{"compound": "ZrY5N4F4", "space_group": "R-3m, rhombohedral", "method": "r2SCAN+D4", "theoretical density [g cm⁻³]": 5.78, "E_compound − E_competing phases [meV atom⁻¹]": 63, "DOS at the Fermi level [per eV per atom]": 0.18}
{"compound": "Sn3ZrO8", "space_group": "Pmmm, orthorhombic", "method": "r2SCAN, quasi-harmonic to first order", "r2SCAN-calculated average linear thermal expansivity at T = 300 K [×10⁻⁶ K⁻¹]": 3.4, "mean linear CTE (300–1000 K, r2SCAN) [×10⁻⁶ K⁻¹]": 4.6, "thermodynamic Gruneisen parameter γth at T = 300 K from the r2SCAN meta-GGA": 0.80, "thermal pressure coefficient αK_T at 300 K calculated with r²SCAN [MPa/K]": 2.01}
{"compound": "Mg2La5N6", "space_group": "P63/mmc, hexagonal", "method": "Meep, on r2SCAN", "extinction ratio of the wire grid at 193 nm [dB]": 37.4, "transmittance of the wire-grid polariser at a wavelength of 193 nm [%]": 27}
{"compound": "PbNb2O6", "space_group": "P-31m", "method": "r²SCAN", "remark": "with spin-orbit coupling", "E_compound − E_competing phases [meV atom⁻¹]": 34}
{"compound": "Mg3ZnO4", "space_group": "Cm", "method": "HSE", "theoretical bandgap [eV]": 4.3}
{"compound": "Ge4SeS3", "space_group": "P-1", "method": "TASK", "theoretical bandgap [eV]": 1.7}
{"compound": "Tl2TiTa2WO11", "space_group": "C2/c", "method": "HSE", "theoretical bandgap [eV]": 2.2}
{"compound": "AgLaOTe", "space_group": "P4/mmm, tetragonal", "method": "r²SCAN", "bulk modulus K [GPa]": 68}
{"compound": "Fe2Pd", "space_group": "Immm", "system": "(101) surface", "method": "r²SCAN", "E_vac − EF [eV]": 4.1}
{"compound": "ReCa3N3", "space_group": "Cmcm, orthorhombic", "method": "r²SCAN", "bulk modulus K [GPa]": 93}
{"compound": "Mg5Sn3C2N10", "space_group": "R-3m, rhombohedral", "method": "DD-r2SCANH with spin-orbit coupling", "theoretical bandgap [eV]": 4.3}
{"compound": "BiTl", "space_group": "P3m1, trigonal", "method": "r2SCAN+rVV10", "net magnetization [Bohr magnetons per atom]": 0.0}
{"compound": "GeSiO4", "space_group": "Cmmm, orthorhombic", "system": "temperature: 300, grain: 20", "method": "r²SCAN", "lattice thermal conductivity along the c axis at 300 K (BTE, r2SCAN) [W/(m K)]": 68.56}
{"compound": "Al6Pt2Ir", "space_group": "P-3m1, trigonal", "method": "a learned potential, on a structure that the potential relaxed and DFT didn't", "V_MLIP (MLIP-relaxed geometry, not DFT-relaxed) [Å³ per atom]": 16.84, "MLIP formation energy (MLIP-relaxed structure, no DFT relaxation) [eV per atom]": -0.825, "energy relative to competing phases from a machine-learning potential, on a geometry optimized with the potential but not with DFT [meV atom⁻¹]": 59}
{"compound": "Fe2VAl", "space_group": "Fm-3m", "method": "r²SCAN", "ε_inf": 33.24, "frequency of the lowest Γ-point optical mode [cm-1]": 253, "maximum zone-center phonon frequency with LO-TO splitting [cm-1]": 436}
{"compound": "GeSi4O2S4", "space_group": "I-4m2", "system": "carriers: both", "method": "PBEsol, with the gap widened to HSE06's", "optical dielectric constant ε∞ with the gap opened to match HSE06": 4.1, "static dielectric constant with the band gap corrected to the HSE06 value": 5.8}
{"compound": "GaSiSe", "space_group": "R-3m, rhombohedral", "method": "r2SCAN+D4", "shear elastic modulus [GPa]": 25, "tensile modulus [GPa]": 61}
{"compound": "Mo3WTa2", "space_group": "Amm2, orthorhombic", "method": "r²SCAN", "volume per atom [Å³ per atom]": 16}
{"compound": "VHf3B8", "space_group": "P6/mmm, hexagonal", "method": "LDA", "shear elastic modulus [GPa]": 260, "tensile modulus [GPa]": 597}
{"compound": "MoRbO3", "space_group": "Pm-3m, cubic", "method": "r²SCAN", "remark": "the magnetic order is undecided", "net magnetization [Bohr magnetons per atom]": 0.0}
{"compound": "SrTe3O8", "space_group": "P42/m, tetragonal", "method": "r2SCAN, of the electrons alone, at long wavelengths", "optical anisotropy Δn": 0.284, "refractive index": 2.165}
{"compound": "BaPr2Te2F4", "space_group": "I4/mmm", "method": "r²SCAN", "shear elastic modulus [GPa]": 38, "tensile modulus [GPa]": 97}
{"compound": "IrCoMgS4", "space_group": "Imma, orthorhombic", "method": "r²SCAN", "theoretical density [g cm⁻³]": 5.43, "E_compound − E_competing phases [meV atom⁻¹]": 60, "atomization energy per atom [eV per atom]": 4.42}
{"compound": "ε-tantalum mononitride", "space_group": "P-62m, hexagonal", "system": "spin-orbit: if heavy", "method": "the bands' velocities (r2SCAN, with PBEsol's spin-orbit correction)", "ħω_p (r2SCAN, incl. any SOC correction) [eV]": 3.20}
{"compound": "SrPd3O6", "space_group": "Cmmm", "system": "temperature: 300", "method": "Boltzmann equation in PET-MAD, on a structure that the potential relaxed and DFT didn't", "mean LTC at 300 K (phonon Boltzmann equation, machine-learned force field) [W/(m K)]": 27.82, "lattice thermal conductivity along the most conductive direction at 300 K from the Boltzmann transport equation with a machine-learned potential [W/(m K)]": 30.67, "lattice thermal conductivity along the least conductive direction at 300 K (BTE, machine-learned potential) [W/(m K)]": 24.93, "lattice thermal conductivity anisotropy ratio κ_max/κ_min at 300 K (BTE, machine-learned potential)": 1.23, "isotopically pure mean κL at 300 K (MLIP, BTE) [W/(m K)]": 28.63, "MLIP-predicted mean relative line width of the phonon modes at 300 K from the Peierls-Boltzmann equation [%]": 0.76}
{"compound": "BaOsIrP2", "space_group": "I-4m2", "method": "r²SCAN", "shear elastic modulus [GPa]": 56, "tensile modulus [GPa]": 144}
{"compound": "Ru4ZnSi3", "space_group": "P4/nbm", "system": "no spin", "method": "r²SCAN", "volume per atom [Å³ per atom]": 13}
{"compound": "SiPF7", "space_group": "P213, cubic", "method": "HSE", "theoretical direct gap Eg^dir [eV]": 7.69}
{"compound": "AgAlTe2 (silver aluminium telluride)", "space_group": "P-4m2, tetragonal", "system": "carriers: holes", "method": "full matrix elements in PBEsol, on HSE06's bands", "μh from full matrix elements [cm²/Vs]": 330}
{"compound": "Al2Ga2GeO8", "space_group": "C2/m, monoclinic", "method": "HSE", "theoretical bandgap [eV]": 5.0}
{"compound": "SnPtO4", "space_group": "P2/c, monoclinic", "method": "r²SCAN", "bulk modulus K [GPa]": 216}
{"compound": "Cs4GaAlSb2Te2", "space_group": "C2", "method": "r²SCAN", "theoretical direct gap Eg^dir [eV]": 1.57}